Simulation summary

RuOs2P12 (P-1) by PET-OMAD-S (machine-learned potential) => E_form -0.5 eV per atom
BaLaTi₂O₆ (#123) by DFT-PBEsol => electronic DOS in a window of about ±0.4 eV centered on the Fermi energy 0.267 states/eV per atom